Computed values

crystal & symmetry & case & method & remark & ΔE$_f$ [eV] \\
\hline
BaGeP2 & I-42d & neutral Ge vacancy, 32-atom cell, from the pure elements & r2SCAN+SOC & doubtful: it includes the strain energy of another functional's geometry & 3.40 \\
RhTe6Cl3 & R-3c & neutral Te vacancy, 40-atom cell, from the pure elements & rVV10 & - & 1.23 \\
K$_2$As$_3$ & No. 69 & neutral K vacancy (10-fold site), 30-atom host supercell, K-rich regime & PBEsol & - & 1.98 \\
ordered In$_{0.75}$Al$_{0.25}$P & No. 166 & neutral P vacancy (next to 3 Al and 3 In), relative to the pure elements, supercell of 32 atoms & r2SCAN & - & 0.10 \\
TeAsI & No. 11 & neutral As vacancy, relative to the pure elements, supercell of 24 atoms & SevenNet-0+D3(BJ) (machine-learned potential) & - & 0.65 \\
Ta$_4$WTe$_{10}$ & No. 8 & neutral Te vacancy (site 2 of 10), relative to the pure elements, supercell of 45 atoms & rVV10 & - & 1.37 \\
AuAl & No. 129 & neutral C interstitial defect, 32-atom host supercell, Al-rich regime & HSE06 & doubtful: it includes the strain energy of another functional's geometry & 2.78 \\
Ta$_3$Nb$_2$C$_2$N$_3$ & No. 156 & neutral N vacancy (next to 6 Ta), relative to the pure elements, supercell of 40 atoms & PBEsol & - & 3.72 \\
AuTeSe & No. 13 & neutral Au vacancy (4-fold site), relative to the pure elements, supercell of 24 atoms & mBEEF & doubtful: it includes the strain energy of another functional's geometry & 1.07 \\
ordered IrGa$_{0.2}$Al$_{0.8}$ & No. 123 & neutral Ir on the Al site (site 2 of 2), relative to the pure elements, supercell of 40 atoms & HSE06 & doubtful: it includes the strain energy of another functional's geometry & 4.13 \\
NbPt$_9$Zn$_2$ & No. 123 & neutral Pt vacancy (site 2 of 4), relative to the pure elements, supercell of 24 atoms & r2SCAN & - & 1.26 \\
Ta$_2$VFe$_3$ & No. 166 & neutral vanadium on the Fe site, relative to the pure elements, supercell of 24 atoms & optPBE-vdW & doubtful: it includes the strain energy of another functional's geometry & 0.10 \\
La$_4$Te$_7$ & No. 35 & neutral La vacancy, 33-atom host supercell, La-rich regime & PET-MAD-S 1.6 (machine-learned potential) & - & 5.14 \\
ordered Ge$_{1.75}$Si$_{0.25}$C & No. 156 & neutral Si on the Ge site (site 5 of 7), relative to the pure elements, supercell of 36 atoms & BEEF-vdW & doubtful: it includes the strain energy of another functional's geometry & -0.59 \\
WPd$_{12}$In$_3$ & No. 123 & neutral Pd vacancy (site 2 of 5), relative to the pure elements, supercell of 32 atoms & PBEsol & - & 1.46 \\
ZrPdSi & No. 62 & neutral Pd on the Zr site, relative to the pure elements, supercell of 24 atoms & r2SCAN+SOC & - & 2.33 \\